Calculated properties

Task: estimate the HSE06 hybrid DFT result for trigonal Bi2ZrTi3P2 (space group P-3m1) (ordered P3m1 structure with 4% unlike-atom pairs) (remark: doubtful: it includes the strain energy of another functional's geometry).
Answer: E − E(P3m1 order, 27% unlike pairs) 3.092 meV per atom